{"compound": "cubic NbC", "space_group": "Fm-3m", "system": "hydrogen interstitial defect (H_i), most stable site, H next to 1 C, H taken from H2 gas", "method": "r2SCAN+rVV10 on rescaled r2SCAN geometries", "remark": "not checked against measurements; the defect's cell may have distorted, which slightly raises its energy", "E_sol (no ZPE) [eV]": 1.89, "solution energy including r2SCAN zero-point energy [eV]": 2.04}
{"compound": "SiOCN glass (H atomic fraction 11%, model stoichiometry Si40O40N18C10H14)", "system": "one Ar atom, at one cell's lowest site, centred 2.87 Å from the nearest atom of the undisturbed glass, closest contact Ar to H 2.86 Å", "method": "PBE0-D3(BJ) on r2SCAN+rVV10 geometries", "remark": "not checked against measurements; the glass is a bond-switching model", "solution energy E_sol (gas-phase reference, negative = bound) [eV]": -0.23}
{"compound": "Ge dissolved interstitially in low-k organosilicate glass (SiCOH) with two CH3 groups for every three Si", "system": "charge +1, Fermi level at mid-gap, mean over cells' lowest sites", "method": "DD-PBE0 on r2SCAN geometries", "remark": "not checked against measurements; the glass is a bond-switching model", "solution energy (atomic Ge reference) [eV]": -0.84}
{"compound": "organosilicate glass (SiCOH) with CH2 as a quarter of its bridges (modelled as Si32C16O48H32)", "system": "one triplet O2 molecule, at one cell's lowest site, centred 2.62 Å from the nearest atom of the undisturbed glass, closest contact O to H 2.57 Å", "method": "r2SCAN on r2SCAN+rVV10 geometries", "remark": "not checked against measurements; the glass is a bond-switching model; the search can miss sites where the gas takes an electron or reacts", "solution energy E_sol (gas-phase reference, negative = bound) [eV]": -0.09}
{"compound": "Ru2Al3", "space_group": "I4/mmm", "system": "interstitial F, most stable site, F next to 3 Al and 1 Ru, F taken from HF with release of H2", "method": "r2SCAN+rVV10 on rescaled r2SCAN geometries", "remark": "not checked against measurements", "E_sol (no ZPE) [eV]": 2.47, "solution energy including r2SCAN zero-point energy [eV]": 2.41}
{"compound": "bond-switch-generated a-SiO2 of normal density", "system": "one CH4 molecule, at one cell's lowest site, centred 3.25 Å from the nearest atom of the undisturbed glass, closest contact H to O 2.41 Å", "method": "r2SCAN on r2SCAN+rVV10 geometries", "remark": "not checked against measurements; the glass is a bond-switching model", "solution energy E_sol (gas-phase reference, negative = bound) [eV]": -0.05}
{"compound": "amorphous hydrogenated silicon carbide (a-SiC:H) containing 42 at.% hydrogen (Si40C44H60 model)", "system": "one Ar atom, at one cell's lowest site, centred 2.46 Å from the nearest atom of the undisturbed glass, closest contact Ar to H 2.56 Å", "method": "rev-vdW-DF2 on r2SCAN+rVV10 geometries", "remark": "not checked against measurements; the glass is a bond-switching model", "solution energy E_sol (gas-phase reference, negative = bound) [eV]": -0.09}
{"compound": "an extra Ru atom in amorphous Ta3N5", "system": "charge +3, Fermi level at mid-gap, mean over cells' lowest sites", "method": "r2SCAN", "remark": "not checked against measurements; a learned potential made the glass; the glass settled further in some cells", "E_sol (ref. bulk Ru) [eV]": -0.28, "solution energy (atomic Ru reference) [eV]": -6.55}